Calculated properties

With r2SCAN+rVV10, we obtain for a (201)-oriented gamma-sulfur trioxide trimer surface an E_surf of 0.13 J m-2.

With r2SCAN+rVV10, we obtain for a (001)-oriented Ag2SbSe3 surface in C2/m, #12 an E_surf of 0.24 J m-2.

Calculations on the (10-10) surface of Zr2Fe3Si in P63/mmc with r²SCAN yield an E_surf of 2.39 J m-2.

With r²SCAN, we obtain for a (210)-oriented NiScGe surface in Pnma, #62 (no spin) an E_surf of 1.68 J m-2.

Calculations on a (111)-oriented Co6FeMn surface in Amm2, #38 with r²SCAN yield an E_surf of 2.63 J m-2.

With r²SCAN, we obtain for a (001)-oriented TaMgLaCaO6 surface in P21, #4 an E_surf of 1.39 J m-2.

Calculations on a (110)-oriented InNdSrO4 surface in I4mm, #107 with r²SCAN yield an E_surf of 0.70 J m-2.

Calculations on a (111)-oriented rubidium pentasulfide surface in P212121, #19 with r2SCAN+rVV10 yield an E_surf of 0.29 J m-2.

Calculations on a (100)-oriented TaSb3O7 surface in P1, #1 with r2SCAN+rVV10 yield an E_surf of 0.51 J m-2.

With r²SCAN, we obtain for the (211) surface of CaCu2O4 in I41/a (remark: may be polar) an E_surf of 1.40 J m-2.

Calculations on the (100) surface of Al2SeS2 in I41md with r2SCAN+rVV10 yield an E_surf of 0.70 J m-2.

Calculations on a (112)-oriented In3SbSe2 surface in I4/mmm, #139 with r2SCAN+rVV10 yield an E_surf of 0.51 J m-2.

Calculations on the (111) surface of Cu2TeSe2 in C2/m with PBEsol (remark: perhaps lowered by a distortion) yield an E_surf of 0.06 J m-2.

Calculations on a (101)-oriented AlCo4Mn3 surface in I4/mmm, #139 with r²SCAN yield an E_surf of 2.65 J m-2.

Calculations on a (001)-oriented ScBiSe surface in Pnma, #62 with r²SCAN yield an E_surf of 0.35 J m-2.

With r²SCAN, we obtain for a (110)-oriented Ta3In2Cl9 surface in C2/m, #12 an E_surf of 0.11 J m-2.